{"compound": "Rb2ZnGeSe4", "space_group": "I-42m, No. 121", "method": "DFT-PBEsol", "wavenumber of the lowest-lying optical phonon at the Brillouin zone centre (negative if imaginary) [cm^-1]": 53.17}
{"compound": "HfTaGaC", "space_group": "P-3m1", "system": "-1% biaxial strain in the (11-20) plane", "method": "DFT-r2SCAN", "wavenumber of the lowest-lying optical phonon at the Brillouin zone centre (negative if imaginary) [cm^-1]": 60.85}
{"compound": "WSTe", "space_group": "P-6m2, No. 187", "method": "rVV10", "wavenumber of the lowest-lying optical phonon at the Brillouin zone centre (negative if imaginary) [cm^-1]": 22.83}
{"compound": "ordered Hg0.25Cd0.75Se0.25Te0.75", "space_group": "P3m1, No. 156", "method": "DFT (LDA)", "wavenumber of the lowest-lying optical phonon at the Brillouin zone centre (negative if imaginary) [cm^-1]": 20.38}
{"compound": "ordered Ta1.5Nb0.5W3Ni", "space_group": "Immm, No. 71", "system": "lattice parameters set to Ta3W6NbMo2 values", "method": "DFT-r2SCAN", "wavenumber of the lowest-lying optical phonon at the Brillouin zone centre (negative if imaginary) [cm^-1]": 102.6}
{"compound": "LaCu2InO4", "space_group": "P-3m1, No. 164", "method": "DFT (LDA)", "wavenumber of the lowest-lying optical phonon at the Brillouin zone centre (negative if imaginary) [cm^-1]": 30.99}
{"compound": "Au3PS4", "space_group": "P-43m, No. 215", "method": "BLYP", "wavenumber of the lowest-lying optical phonon at the Brillouin zone centre (negative if imaginary) [cm^-1]": -25.45}
{"compound": "Ga2AlP2As", "space_group": "Imm2", "method": "DFT-r2SCAN", "wavenumber of the lowest-lying optical phonon at the Brillouin zone centre (negative if imaginary) [cm^-1]": 103.2, "lattice thermal conductivity at 300 K, averaged over x, y and z [W/m-K]": 42.38, "directionally averaged lattice thermal conductivity at 300 K without isotope scattering [W/m-K]": 43.42}
{"compound": "Sc2Pd2ZnAu", "space_group": "Amm2, No. 38", "method": "DFT-r2SCAN", "wavenumber of the lowest-lying optical phonon at the Brillouin zone centre (negative if imaginary) [cm^-1]": 34.53}
{"compound": "MgRhPtAl", "space_group": "F-43m, No. 216", "method": "DFT-PBEsol", "wavenumber of the lowest-lying optical phonon at the Brillouin zone centre (negative if imaginary) [cm^-1]": 152.6}
{"compound": "AgPN2", "space_group": "I-42d", "method": "DFT-PBEsol", "wavenumber of the lowest-lying optical phonon at the Brillouin zone centre (negative if imaginary) [cm^-1]": 94.73, "orientationally averaged electronic relative permittivity ε_r,∞": 6.210, "isotropically averaged refractive index n(λ → ∞)": 2.492, "signed birefringence (n_ε − n_ω)": -0.069}
{"compound": "MgNbPt2", "space_group": "P4/mmm, No. 123", "method": "DFT-PBEsol", "wavenumber of the lowest-lying optical phonon at the Brillouin zone centre (negative if imaginary) [cm^-1]": 92.12}